DFT results

With rev-vdW-DF2, we obtain for a sheet of Ge2BiSb3Te8 [Pm] (1 layer) (remark: doubtful) an ionisation energy of 5.32 eV. With PBEsol, we obtain for the (100) surface of ZrO2 [Pca21] (7.9 Å film) an ionisation energy of 7.35 eV. Calculations on the (11-20) surface of MgCdSSe [P3m1] (6.3 Å film) with PBEsol yield an ionisation energy of 6.14 eV. With HSE06, we obtain for the (100) surface of Ga2NP [Pmn21] (7.0 Å film) an ionisation energy of 6.16 eV. Measurements on the (110) surface of InSb (F-43m) find an ionisation energy of 4.77 eV (single crystal, (110) face, photoelectric threshold). Calculations on the (110) surface of zinc-blende InSb [F-43m] (9.3 Å thick film) with LDA yield an ionisation energy of 4.79 eV. Calculations on the (10-10) surface of InGa2P3 [P63mc] (6.8 Å thick film) with AM05 yield an ionisation energy of 4.96 eV. With r2SCAN, we obtain for the (010) surface of ordered Ga0.75Al0.25As0.5P0.5 [Cm] (3.9 Å thick film) an ionisation energy of 5.75 eV. Calculations on an ultrathin sheet of BiSb3Se3Te3 [Cm] (2L) with HSE06@PBE (remark: doubtful) yield an ionisation energy of 5.39 eV. With PBE, we obtain for the (010) surface of MgZn2O3 [Imm2] (19.4 Å thick film) an ionisation energy of 6.16 eV. Calculations on the (010) surface of CsGeBr2Cl [Cm] (12.0 Å film) with r2SCAN yield an ionisation energy of 5.99 eV. Calculations on the (010) surface of AlAsN2O [Cc] (8.7 Å film) with r2SCAN+D3(BJ)-ATM yield an ionisation energy of 6.62 eV. With HSE06@PBE, we obtain for a sheet of Al2InGaTeSe3 [Cm] (4 layers) (remark: doubtful) an ionisation energy of 5.91 eV.